Calculated properties

ZrSi3 (I4/mmm), on the lattice of ZrGa3; GGA-PBEsol; calculated bandgap energy 0.00 eV
cubic Sr2ZrTiO6 (Fm-3m, #225); GGA-PBEsol; heat of formation -3.32 eV/atom
rhombohedral Al2O3 (R3m, #160), uniaxial [0001] strain of +1.2%; GLLB-SC; effective mass of electrons 0.41 m0
tetragonal CaMnS3 (I4/m, #87); GGA-PBE; D(E) averaged from about 0.2 eV below to about 0.2 eV above EF 0.222 states/eV per atom; near-EF spin polarization -54.69 %; maximum site-projected spin moment 2.970 μB
trigonal InNbC2 (P3m1, #156), P3m1 chemical order, 25% hetero-pairs; GGA-PBE (remark: doubtful: it includes the strain energy of another functional's geometry); heat of formation 0.57 eV/atom
monoclinic CoRuNi2 (C2/m, #12); PET-OMat-S (machine-learned potential); heat of formation 0.13 eV/atom
CuPt-ordered In0.5Ga0.5As, under biaxial strain of +4.5% in the (0001) plane; HSEsol (remark: doubtful: the step to a band edge, which was taken from another method's bands, may not hold here); calculated bandgap energy 0.31 eV; vs measured: In0.5Ga0.5As (alloy, F-43m): band gap 0.72 eV (polycrystal, 300 K, direct, n = 5e16 to 2.5e18 cm-3, photoconductivity)
rhombohedral ordered Cd0.4Zn0.6S (R3m, #160), under biaxial strain of +3.6% in the (0001) plane; GGA-PBEsol; effective mass of electrons 0.14 m0